When Ag3SbSe4 in I-42m is calculated with r2SCAN+rVV10, the N(E$_{F}$) is 0.004 per eV per atom.

We ran r2SCAN on Mg$_{5}$IrPd$_{4}$ in No. 123 and found that its N(E$_{F}$) is 0.27 per eV per atom.

When Mg3Pt2Zn in Pnma is calculated with r2SCAN, the N(E$_{F}$) is 0.30 per eV per atom.

When Y$_{2}$Pt$_{4}$InGa$_{3}$ in No. 115 is calculated with r2SCAN, the N(E$_{F}$) is 0.49 per eV per atom.

We ran r2SCAN on La5Y7 in C2/m and found that its N(E$_{F}$) is 1.08 per eV per atom.

When Y$_{2}$TiRh$_{4}$Ge$_{3}$ in No. 115 is calculated with r2SCAN, the N(E$_{F}$) is 0.50 per eV per atom.

When Y2NiCu4Ga3 in P-4m2 is calculated with r2SCAN, the N(E$_{F}$) is 0.60 per eV per atom.

We ran r2SCAN on TiNi$_{6}$Pd in No. 123 and found that its N(E$_{F}$) is 1.08 per eV per atom.

When SrIrAl$_{3}$ in No. 74 is calculated with r2SCAN, the N(E$_{F}$) is 0.27 per eV per atom.

We ran r2SCAN on Pd$_{8}$AgTe$_{2}$ in No. 12 and found that its N(E$_{F}$) is 0.46 per eV per atom.

When Cs$_{2}$RhBr$_{6}$ in No. 225 is calculated with r2SCAN+rVV10, the N(E$_{F}$) is 0.46 per eV per atom.

We ran r2SCAN on La$_{3}$RhAl$_{3}$Si$_{2}$ in No. 189 and found that its N(E$_{F}$) is 0.33 per eV per atom.

We ran r2SCAN on Er$_{2}$CoGa$_{8}$ in No. 123 and found that its N(E$_{F}$) is 0.32 per eV per atom.

When Mg$_{8}$Pd$_{2}$Pt in No. 71 is calculated with r2SCAN, the N(E$_{F}$) is 0.28 per eV per atom.

We ran r2SCAN on MgSc$_{3}$Hf$_{2}$N$_{6}$ in No. 12 and found that its N(E$_{F}$) is 0.13 per eV per atom.

When LaCoGa in C2/m is calculated with r2SCAN, the N(E$_{F}$) is 0.59 per eV per atom.

When Ca2Pd3Ge2 in C2/m is calculated with r2SCAN, the N(E$_{F}$) is 0.26 per eV per atom.

When Y2Ni3Ru in R-3m is calculated with r2SCAN, the N(E$_{F}$) is 0.74 per eV per atom.

When ordered CuTe$_{0.5}$S$_{0.5}$ in No. 115 is calculated with r2SCAN, the N(E$_{F}$) is 0.57 per eV per atom.

When NbCoGa in P-62m is calculated with r2SCAN, the N(E$_{F}$) is 0.058 per eV per atom.

When Cs$_{2}$Hg$_{2}$SnCl$_{4}$ in No. 139 is calculated with r2SCAN+rVV10, the N(E$_{F}$) is 0.054 per eV per atom.

We ran r2SCAN on PrAlGe in No. 109 and found that its N(E$_{F}$) is 0.058 per eV per atom.

We ran r2SCAN on AgSn$_{4}$ in No. 125 and found that its N(E$_{F}$) is 0.49 per eV per atom.

When Ca2Ir2Sb in C2/c is calculated with r2SCAN, the N(E$_{F}$) is 0.41 per eV per atom.